Calculated properties

* SnInAu4Sb2(100) (#139), 8.5 Å slab: HSE06 (remark: doubtful) N(E) within ~0.2 eV of EF 0.358 states/eV per atom